Simulation summary

Compound, Space group, System, Functional, Remark, Result
clean Ge(001)-2x1, -, "reaction BH3(g) → BH2* + H* (dissociative adsorption; BH2 goes to the B atom and H to the Ge atom) at the two atoms of one dimer (bare Ge and bare B), 2.56 nm² surface cell", HSE06-D3(BJ)//r2SCAN+rVV10, not checked against measurements, adsorption energy before reaction (negative if bound) -2.12 eV; reaction energy from separated reactants to product -1.68 eV
Zr7P4, C2/m, -, RPBE//rev-vdW-DF2, not checked against measurements, "heat of formation at 298 K from solid zirconium and black phosphorus, with harmonic phonons -1.177 eV per atom"
"Sc-doped wurtzite GaN with Sc on 16.7% of cation sites, filling adjacent (0001) planes one after another", -, Ga40Sc8N48 cell at its equilibrium lattice parameters, DFT (PBEsol), not checked against measurements, "ε⊥(0) relative to c at fixed strain 10.89; static dielectric constant parallel to c at constant strain, ε∥^S 11.85"
a-SiCN:H with 39 at.% H (modeled as Si36N22C28H54), -, "reaction Si-CH3 + H2 → Si-H + CH4 of one molecule with one Si-CH3 bond, for one 1.85 Å Si–C bond selected for low product energy, attacked Si coordinated by 2 N and 2 C, leaving C by 3 H and 1 Si, at 108°, 110° and 114° to the breaking bond", rev-vdW-DF2 on r2SCAN+rVV10 geometries, not checked against measurements; the glass is a bond-switching model, reactant complex energy with respect to the isolated molecule and the empty glass -0.04 eV
unsupported 8-cation-layer HfO2 (110) slab cleaved from the tetragonal P42/nmc phase, -, "indices in the a, b, c = 3.6, 3.6, 5.2 Å setting, adsorbate-free", HSE06 on r2SCAN+rVV10 geometries, not checked against measurements; it may have no barrier to the lower form; only metastable; the k-mesh can miss a band edge, ionisation energy (mean of both faces) 8.25 eV; χ (mean of both faces) 2.99 eV; calculated bandgap energy (counting any surface states) 5.27 eV
rutile-type TiO2 with 1 Hf substituted for Ti per 8 formula units, -, "monoclinic Cm structure, constrained to the MoO2 lattice in the (110) film plane", r2SCAN+rVV10, not checked against measurements; for one orientation of the dopants, normalized projection of the VBM onto O atoms 0.93; normalized projection of the VBM onto Ti atoms 0.06; Ti contribution to the conduction band minimum 0.87; O contribution to the conduction band minimum 0.08; Hf contribution to the conduction band minimum 0.05
"Zn/Ti co-doped zinc-blende AlN (4.17% Zn and 4.17% Ti, as fractions of cation sites)", -, "unstressed, disorder represented by a single Al44Zn2Ti2N48 quasirandom cell", r2SCAN+rVV10, -, effective coordination number of N 4.0; mean bond length around N 1.895 Å
"amorphous Si3N4, surface groups: 4.3 NH2/nm² + 4.3 NH/nm²", -, "reaction Mo(CO)6 → Mo(CO)5* + CO at a full inhibitor layer of acetic acid (bound by AcOH + NH2* → C2H3O2* + NH3; 4.3 per nm²), less one molecule per cell,, 1.16 nm² periodic slab, gas held at 10 Pa", transition-state theory on HSE06-D3(BJ)//r2SCAN+rVV10, not checked against measurements; its edge-sharing tetrahedra may be unusually reactive; one patch of a glass that a learned potential made; the slab has a lower form; with estimated vibrations, decadic logarithm of the rate coefficient in s⁻¹ for reaction out of the adsorbed state at 250 °C 0.0